Calculated properties

transition-state theory on rev-vdW-DF2 on r²SCAN+rVV10 geometries gives one NO molecule on free-standing monolayer h-BN with a four-atom hole (one N and its three neighbours) whose 6 rim atoms are replaced by O (remark: not checked against measurements; a lower site may be missing; rough, by a factor of ten or more; no tunnelling) a base-10 logarithm of the membrane-crossing rate per opening in s⁻¹ from the gas phase at 1 bar and 25 °C of -6.4 and a base-10 logarithm of the membrane-crossing rate per opening in s⁻¹ from the gas phase at 1 bar and 400 °C of -0.2. transition-state theory on RPBE-D3(0) on r²SCAN+rVV10 geometries gives a single NH₃ molecule on suspended graphene with one H-terminated nanopore (ten atoms of two adjacent rings missing, one H on each of 8 rim atoms) (remark: not checked against measurements; rough, by a factor of ten or more; no tunnelling) a base-10 logarithm of the membrane-crossing rate per opening in s⁻¹ from the gas phase at 1 bar and 25 °C of 7.1 and a base-10 logarithm of the membrane-crossing rate per opening in s⁻¹ from the gas phase at 1 bar and 400 °C of 6.6.